1. Sc3HfN4 (space group No. 65): MS1 volume 12 Å³ per atom
2. HfIr2Ga (space group No. 139), under biaxial strain of -1.6% in the (001) plane: r²SCAN volume 15 Å³ per atom
3. Ta2NiIrPt2Zn2 (space group No. 21): r2SCAN+rVV10 volume 14 Å³ per atom
4. ordered Al0.5In0.5N (space group No. 115), uniaxial [100] strain of +2%: optB88-vdW volume 13 Å³ per atom
5. InGa4PAs4 (space group No. 160), at 1 gigapascals: r2SCAN+D4 volume 23 Å³ per atom
6. Rb2Li2ThO4 (space group C2/m), +0.75% biaxial strain in the (010) plane: GGA-PBEsol volume 16 Å³ per atom
7. CuAu-ordered Ga0.5Al0.5N, at 12 gigapascals: GGA-PBEsol volume 10 Å³ per atom
8. Al4BAs3Sb2 (space group No. 160): r²SCAN volume 24 Å³ per atom
9. CdCu6Si (space group No. 187): r²SCAN volume 13 Å³ per atom
10. In4NPAs2 (space group No. 156): HSE volume 24 Å³ per atom
11. GeBiSe3 (space group No. 148): rVV10 volume 29 Å³ per atom
12. TaV2N (space group No. 12): r²SCAN volume 12 Å³ per atom